Be3ZnPo4 in P3m1, (10-12) surface by r²SCAN+rVV10 => surface energy σ 0.50 J/m2
Ni2AlSi(110) surface in P4/mmm, tetragonal, without spin polarization by r²SCAN => surface energy σ 1.31 J/m2
ordered Ba0.5Sr0.5RuRhAs2(001) surface in P-4m2, tetragonal, alternative termination by r²SCAN => surface energy σ 0.85 J/m2
Na4Li3Ba8AgTe8F8 in Pmm2, (010) surface by r²SCAN+rVV10 => surface energy σ 0.71 J/m2
InSbO4 (indium antimonate) in I41md, tetragonal, (100) face by r²SCAN => surface energy σ 1.06 J/m2
Hf2Zr2Hg2C3(0001) surface in P-3m1, trigonal by r²SCAN => surface energy σ 1.00 J/m2
Ag13Cu10Te3I21(010) surface in Pmm2, orthorhombic by r²SCAN+rVV10 => surface energy σ 0.17 J/m2
CrFe2(10-12) surface in P-3m1, trigonal by r²SCAN => surface energy σ 2.40 J/m2
Sc2Pt2SnSb(112) surface in P-4m2, tetragonal by r²SCAN => surface energy σ 1.40 J/m2
Pd2Al5(110) surface in I4/mmm, tetragonal by GGA-PBEsol => surface energy σ 1.29 J/m2
La23PdO24(O2)12(011) surface in Pm, monoclinic by r²SCAN (remark: may be polar) => surface energy σ 0.73 J/m2
CuNiF6(01-15) surface in R-3, rhombohedral by r²SCAN+U+rVV10 => surface energy σ 0.98 J/m2